Computed values

SCAN run on monoclinic Ta₃VC₂ (Pm) finished: density of electronic states g(E) within roughly 0.2 eV on either side of the Fermi level = 0.298 states/eV per atom
r2SCAN run on tetragonal MgZnO₂ (P4/mmm), -1.5% uniaxial deformation along [110] finished: volume per atom = 9.5 A^3/atom
PBEsol run on hexagonal Zr₃Pb (P6₃/mmc) (remark: without LO-TO splitting) finished: ω_max(Γ) = 192 1/cm
PET-OMat-S+D3(BJ) (machine-learned potential) run on Zn6SeSTe4 (I222), -2.4% biaxial strain in the (010) plane, other dimensions held (remark: without LO-TO splitting) finished: ω_max(Γ) = 301 1/cm
rVV10 run on Fe2Ga2S5 (P-3m1) (remark: not the ground state) finished: spin polarisation of the electronic states near the Fermi level = -63.04 %, maximum site-projected spin moment = 3.201 μ_B
r2SCAN run on Ti2ZnAl3 (Cmmm) finished: volume per atom = 15.5 A^3/atom
PBEsol run on BaNi3Cu2 (P6/mmm) finished: volume per atom = 14.9 A^3/atom
PBEsol run on tetragonal TiCr₃Al₂ (P4/mmm) finished: min. optical phonon freq. at Γ (imag. as negative) = 157.1 1/cm